Computed values

Compound & System & Theory & Minimum W-Ru distance [Å] & Minimum W-Al distance [Å] & q$_{Bader}$(W solute) [e] & Grain boundary expansion relative to the clean boundary, measured along the boundary normal [Å] \\
\hline
W_Ru substitution at the Σ3 (112)[1$\bar{1}$0] STGB in CsCl-type RuAl & 1.15 solute atoms per nm² & r2SCAN meta-GGA & 2.40 & 2.62 & -0.21 & 0.02 \\